DFT results

LDA gives cubic Li4HI3 (space group Pm-3m, #221) an aggregate shear-wave velocity VS of 2.152 km/s and a θD from elastic constants of 252.5 K.
PET-OMAD-S (machine-learned potential) gives monoclinic ordered CdTe0.75S0.25 (space group Cm, #8) an aggregate shear-wave velocity VS of 1.543 km/s and a θD from elastic constants of 163.5 K.